First-principles data

MgLi₂BrCl₃ in #38
functional: DFT-HSE06
average electron effective mass: 0.37 m0